DFT results

According to PBEsol ΔSCF on r2SCAN+rVV10 geometries, a surface Ir atom (bonded to H, O and 9 Ir, and to B of the adsorbate; 1.0 Å below the adsorbate-free surface's top heavy atom; one of 2 alike) beside intact adsorbed BH3 on Ir(111) surface with a 1/4 ML (2×2) oxygen overlayer in fcc hollow sites (adsorbed at an areal density of 0.98/nm²) (remark: its lab check passed, but had no case like this; at best metastable, as a reacted form is lower) has a core-level Ir 4f7/2 binding energy (from the Fermi level, calibrated to one measured line) of 61.13 eV and a core-level Ir 4f7/2 binding-energy shift (relative to the substrate's own line) of 0.32 eV.